Within HSE06, AgRuZn₂ (space group P4/mmm, No. 123) is found to have an elastic constant C13 of 121.7 GPa, an elastic constant C33 of 194.1 GPa, an elastic constant C44 of 102.0 GPa, a Poisson's ratio (Hill average) of 0.292, a longitudinal speed of sound in a polycrystal of 5.001 km/s and a transverse speed of sound in a polycrystal of 2.711 km/s.

Within PBEsol, InPSi (space group R3m, No. 160) is found to have an elastic constant C13 of 36.70 GPa, an elastic constant C33 of 158.1 GPa, an elastic constant C44 of 32.61 GPa, a Poisson's ratio (Hill average) of 0.269, a Vickers hardness (empirical estimate) of 5.948 GPa and a longitudinal speed of sound in a polycrystal of 5.513 km/s.

Al₄InSb₅ (space group I-4, No. 82) was studied in PBEsol, where its elastic constant C13 equals 38.99 GPa, its elastic constant C33 equals 76.67 GPa, its elastic constant C44 equals 34.95 GPa, its Poisson's ratio (Hill average) equals 0.275, its Vickers hardness (empirical estimate) equals 4.112 GPa and its longitudinal speed of sound in a polycrystal equals 4.378 km/s.

Cu2NiSiS4 (space group I-42m) was studied in PBEsol (remark: not the ground state), where its elastic constant C13 equals 81.55 GPa, its elastic constant C33 equals 125.1 GPa, its elastic constant C44 equals 39.32 GPa, its largest spin moment on one atom equals 0.493 μB, its Poisson's ratio (Hill average) equals 0.357 and its longitudinal speed of sound in a polycrystal equals 5.634 km/s.

InV₂W (space group P4/mmm, No. 123) was studied in r²SCAN, where its elastic constant C13 equals 125.2 GPa, its elastic constant C33 equals 234.3 GPa, its elastic constant C44 equals 109.9 GPa, its Poisson's ratio (Hill average) equals 0.288, its longitudinal speed of sound in a polycrystal equals 5.145 km/s and its transverse speed of sound in a polycrystal equals 2.808 km/s.

Cu₂LaSi (space group R-3m, No. 166) was studied in PBEsol, where its elastic constant C13 equals 56.10 GPa, its elastic constant C33 equals 138.1 GPa, its elastic constant C44 equals 32.19 GPa, its Poisson's ratio (Hill average) equals 0.295, its longitudinal speed of sound in a polycrystal equals 4.829 km/s and its transverse speed of sound in a polycrystal equals 2.604 km/s.

Within PBEsol, Hg₂MgSe₅Zn₂ (space group I-4m2, No. 119) is found to have an elastic constant C13 of 47.96 GPa, an elastic constant C33 of 70.44 GPa, an elastic constant C44 of 24.70 GPa, a Poisson's ratio (Hill average) of 0.351, a longitudinal speed of sound in a polycrystal of 3.593 km/s and a transverse speed of sound in a polycrystal of 1.723 km/s.

Within r²SCAN, Sn2Ge4SeTe5 (space group P3m1) is found to have an elastic constant C13 of 18.69 GPa, an elastic constant C33 of 28.46 GPa, an elastic constant C44 of 23.93 GPa, a Poisson's ratio (Hill average) of 0.220, a longitudinal speed of sound in a polycrystal of 3.126 km/s and a transverse speed of sound in a polycrystal of 1.873 km/s.

Within PBEsol, AsCZr₂ (space group R3m, No. 160) is found to have an elastic constant C13 of 141.5 GPa, an elastic constant C33 of 266.4 GPa, an elastic constant C44 of 128.3 GPa, a Drude plasma energy (mean over directions) of 4.089 eV, a Drude plasma energy (in the basal plane) of 4.127 eV and a Drude plasma energy (along c) of 4.013 eV.

NiTi₂Zr (space group P4/mmm, No. 123) was studied in PBEsol, where its elastic constant C13 equals 101.5 GPa, its elastic constant C33 equals 168.1 GPa, its elastic constant C44 equals 69.37 GPa, its Drude plasma energy (mean over directions) equals 3.943 eV, its Drude plasma energy (in the basal plane) equals 4.089 eV and its Drude plasma energy (along c) equals 3.633 eV.

BaCuIrZn (space group R3m, No. 160) was studied in r²SCAN, where its elastic constant C13 equals 24.77 GPa, its elastic constant C33 equals 105.2 GPa, its elastic constant C44 equals 10.83 GPa, its Poisson's ratio (Hill average) equals 0.340, its longitudinal speed of sound in a polycrystal equals 3.512 km/s and its transverse speed of sound in a polycrystal equals 1.727 km/s.

BaH₂Pt (space group R-3m, No. 166) was studied in PBEsol (remark: doubtful: it relaxed to a cell whose proportions differ from the given one's by over 8%), where its elastic constant C13 equals 28.88 GPa, its elastic constant C33 equals 26.59 GPa, its elastic constant C44 equals 9.34 GPa, its Poisson's ratio (Hill average) equals 0.346, its longitudinal speed of sound in a polycrystal equals 2.511 km/s and its transverse speed of sound in a polycrystal equals 1.219 km/s.

Within PBEsol, Al₄As₂PSb (space group R3m, No. 160) is found to have an elastic constant C13 of 36.78 GPa, an elastic constant C33 of 136.4 GPa, an elastic constant C44 of 32.35 GPa, a Poisson's ratio (Hill average) of 0.271, a Vickers hardness (empirical estimate) of 5.629 GPa and a longitudinal speed of sound in a polycrystal of 5.742 km/s.

Within r²SCAN, Cu₂LaLuO₂Te₂ (space group P4mm, No. 99) is found to have an elastic constant C13 of 53.23 GPa, an elastic constant C33 of 99.55 GPa, an elastic constant C44 of 0.53 GPa and a Poisson's ratio (Hill average) of 0.418.

Co2Pt2IrAl (space group P4mm) was studied in HSE06, where its elastic constant C13 equals 167.2 GPa, its elastic constant C33 equals 237.0 GPa, its elastic constant C44 equals 119.5 GPa, its largest spin moment on one atom equals 2.481 μB, its Poisson's ratio (Hill average) equals 0.306 and its longitudinal speed of sound in a polycrystal equals 4.608 km/s.

N₂SiZn (space group I-42d, No. 122) was studied in HSE06, where its elastic constant C13 equals 171.5 GPa, its elastic constant C33 equals 309.2 GPa, its elastic constant C44 equals 185.5 GPa, its Poisson's ratio (Hill average) equals 0.252, its longitudinal speed of sound in a polycrystal equals 8.876 km/s and its transverse speed of sound in a polycrystal equals 5.111 km/s.